crystal  symmetry  functional  Fröhlich parameter max(α$_{e}$, α$_{h}$) with r²SCAN phonons
Sm$_{2}$MgSiO$_{6}$  P2$_{1}$/c  r²SCAN's bands and phonons, by Fröhlich's formula  4.6
calcium-ferrite-type CaGa2O4  Pnma  r²SCAN's bands and phonons, by Fröhlich's formula  4.9
CuReO4  Cmcm  r²SCAN's bands and phonons, by Fröhlich's formula  1.1